Simulation summary

orthorhombic ZrTi2N [Cmmm, No. 65] by anisotropic Eliashberg theory in r²SCAN → anisotropic Migdal–Eliashberg critical temperature T_c (r²SCAN, SOC-corrected where applicable) 0.0 K
orthorhombic Zr2Ga3 [Fdd2, No. 43] by anisotropic Eliashberg theory in r²SCAN → anisotropic Migdal–Eliashberg critical temperature T_c (r²SCAN, SOC-corrected where applicable) 0.2 K
cubic Mo6ZnSi [Pm-3, No. 200] by anisotropic Eliashberg theory in r²SCAN → anisotropic Migdal–Eliashberg critical temperature T_c (r²SCAN, SOC-corrected where applicable) 0.5 K
hexagonal Ba2Cd6Ge3 [P-62m, No. 189] by anisotropic Eliashberg theory in r²SCAN → anisotropic Migdal–Eliashberg critical temperature T_c (r²SCAN, SOC-corrected where applicable) 0.3 K
La3ZnO [Imma] by anisotropic Eliashberg theory in r²SCAN → anisotropic Migdal–Eliashberg critical temperature T_c (r²SCAN, SOC-corrected where applicable) 2.8 K
rock salt NbC [Fm-3m, No. 225] by anisotropic Eliashberg theory in r²SCAN → anisotropic Migdal–Eliashberg critical temperature T_c (r²SCAN, SOC-corrected where applicable) 16.8 K
TcIn [I4/mmm] by anisotropic Eliashberg theory in r²SCAN → anisotropic Migdal–Eliashberg critical temperature T_c (r²SCAN, SOC-corrected where applicable) 0.0 K
tetragonal Zr6C2N [P42/mnm, No. 136] by anisotropic Eliashberg theory in r²SCAN → anisotropic Migdal–Eliashberg critical temperature T_c (r²SCAN, SOC-corrected where applicable) 1.5 K
Mg4Al3 [P6/mmm] by anisotropic Eliashberg theory in r²SCAN → anisotropic Migdal–Eliashberg critical temperature T_c (r²SCAN, SOC-corrected where applicable) 1.7 K
tetragonal Zr4Ga5 [I4/mmm, No. 139] by anisotropic Eliashberg theory in r²SCAN → anisotropic Migdal–Eliashberg critical temperature T_c (r²SCAN, SOC-corrected where applicable) 0.7 K
NiAs-type TiAs [P63/mmc, No. 194] by anisotropic Eliashberg theory in r²SCAN → anisotropic Migdal–Eliashberg critical temperature T_c (r²SCAN, SOC-corrected where applicable) 0.2 K
hexagonal Cu5Si [P-62m, No. 189] by anisotropic Eliashberg theory in r²SCAN → anisotropic Migdal–Eliashberg critical temperature T_c (r²SCAN, SOC-corrected where applicable) 0.0 K